First-principles data

crystal  symmetry  method  compression modulus [GPa]
monoclinic Cu$_2$HgCa$_3$O$_6$  P2/m  SevenNet-0 (machine-learned potential)  104